Computed values

At the transition-state theory on ωB97M-V//r2SCAN+rVV10 level, the reaction O-H* + HfCp2Cl2 → O-Hf(C5H5)Cl2* + CpH (HfCp2Cl2 = dichlorobis(cyclopentadienyl)hafnium) at a full inhibitor layer of bis(dimethylamino)dimethylsilane (bound by SiMe2(NMe2)2 + H* → SiC4H12N* + C2H7N; 1.7 per nm²), less one molecule per cell, on OH-terminated amorphous HfO₂ (6.7 OH nm⁻²) (lateral cell area 1.19 nm², under 10 Pa of gas) (remark: not checked against measurements; from a constrained structure, not a true saddle; one patch of a glass that a learned potential made; with estimated vibrations) shows a log10 of the site-normalized net reaction rate in s⁻¹ at 150 °C, with competing channels neglected of -16.5, a log10 of the site-normalized net reaction rate in s⁻¹ at 250 °C, with competing channels neglected of -11.8 and a log10 of the site-normalized net reaction rate in s⁻¹ at 350 °C, with competing channels neglected of -10.1.

According to PBEsol on r2SCAN+rVV10 geometries, a shorted capacitor of wurtzite AlN (0001) between Nb(110) electrodes (8 cation planes thick, bcc Nb strained to fit the film, abrupt single-domain model) (remark: not checked against measurements) has an electric field in the film perpendicular to the interfaces (positive in the polarisation direction) of 2.6 MV/cm.

According to B2GP-PLYP-D3(BJ)//ωB97X-D3(BJ), the gas-phase dissociative ionization e⁻ + WOF4(NHMe2) → WOF3(NHMe2) + F⁺ + 2 e⁻ (remark: not checked against measurements) has a thermodynamic threshold energy at 0 K of 22.39 eV.

At the r2SCAN+rVV10 level, charge-compensated wurtzite Al₀.₈₃Sc₀.₁₇N with 2.08% of the cation sites and 2.08% of the N sites vacant (σ = 0, Al₃₉Sc₈N₄₇ SQS (one configuration), homogeneous P reversal, wurtzite → h-BN-like → inverted wurtzite) shows a half the switched polarization along c of 115.1 μC cm⁻², a mean displacement of the anion sublattice relative to the cation sublattice of 1.076 Å and an effective charge per anion over the polarisation reversal path of -2.99 e.

At the RPBE on rescaled rev-vdW-DF2 geometries level, outward migration of hydrogen at the Al/Ni-terminated (110) surface of NiAl (H areal density 1.4 nm⁻², from the energetically preferred site 2.15–4.3 Å below the surface to that in the top 2.15 Å) (remark: not checked against measurements) shows an overall classical barrier height (ZPE excluded) of 0.39 eV.

According to PBEsol ΔSCF on r2SCAN+rVV10 geometries, a C atom (bonded to 2 O, and to 2 Mo of the surface) of intact adsorbed CO2 on Mo(110) surface with a 1/2 ML (2×1) oxygen overlayer in threefold sites (areal coverage of 0.89 per square nanometer) (remark: not checked against measurements) has a XPS chemical shift of C 1s vs. C bonded to 2 O in CO₂(g) (adsorbate-free surface work function added) of -6.04 eV.

At the r2SCAN+rVV10 level, the reaction Sc-O + H2O → Sc-OH + H-O of one molecule with one Sc-O bond in a-Sc₂O₃ (attack on the Sc of an ScO6 unit at one 2.02 Å bond chosen for a low saddle point, leaving O shared by 3 Sc at 98° and 123° to that bond) (remark: not checked against measurements; a learned potential made the glass; other bonds change too; the search is unsure in glasses with a metal) shows an E(pre-reaction complex) − E(empty glass) − E(free molecule) of -0.19 eV.

At the ωB97M-V//ωB97X-D3(BJ) level, gaseous RhCl(CO)2 (name: dicarbonylchlororhodium) shows a Rh 4d component of the MO emptied upon vertical ionization of 78 %, a Rh 5s component of the MO emptied upon vertical ionization of 11 %, a Cl 3p component of the MO emptied upon vertical ionization of 6 % and a r_rms (ionized orbital, vertical ionization) of 1.2 Å.